Calculated properties

Crystal  Space group  Functional  Remark  Result
orthorhombic Be₂TeSe  Cmmm, #65  WC  -  mh* (harmonic average over directions) 0.452 m0
argyrodite Li₆PO₅Cl  -  GGA-PBEsol  -  static εr 30.4
orthorhombic AgZn₂AlS₂O₂  Fmm2, #42  r²SCAN  doubtful  average ε∞ 5.171; n∞ (orientational average) 2.274
orthorhombic hafnium zirconium tantalum nitride Hf₂ZrTaN₄  Pmm2, #25  PET-MAD-S 1.6 (machine-learned potential)  -  bulk modulus 231 GPa
rhombohedral Cd₂SeTe  R3m, #160  r²SCAN  -  mean atomic volume 32.0 Å^3/atom
monoclinic Rh₄As₄Se₃S  Cm, #8  r²SCAN  -  crystallographic density Dx 7.565 g/cm^3; mean nearest-neighbour (NN) spacing 2.420 Å; unit-cell parameter a 9.722 Å; b lattice parameter 7.455 Å; unit-cell edge length c 7.644 Å; lattice parameter β (conventional cell) 129.0 deg
HfZr2CN2  Imm2  r²SCAN  -  electronic density of states near the Fermi level (within about 0.2 eV) 0.269 states/eV per atom; Drude plasma energy ħω_p averaged over directions 6.841 eV; (ρλ)_avg over directions 9.785 10⁻¹⁶ Ω m²
tetragonal PdCuAsO  P4/nmm, #129  HSE  -  mean atomic volume 16.9 Å^3/atom